First-principles data

## EtCpH adsorbed on α-cristobalite SiO2(101) with 4.9 single silanols per nm², coverage 0.61 per nm², intact
r2SCAN+rVV10 results
slab deformation energy: 0.13 eV
molecular deformation energy on adsorption: 0.01 eV
interaction energy of the strained adsorbate and surface in the distortion/interaction analysis: -0.87 eV
nonlocal correlation contribution to the adsorption energy (dispersion): -0.32 eV